[HSE06 ΔSCF on r2SCAN+rVV10 geometries] hydroxyl-terminated α-Al2O3(0001) at a bridging OH coverage of 15.3 nm⁻², Al atom (bonded to 3 H and N, and to O of the surface) of intact adsorbed AlH3(NMe3), adsorption density 0.73 nm⁻² (remark: its lab check passed, but had no case like this): Al 2p3/2 binding energy shift relative to the substrate peak = -0.08 eV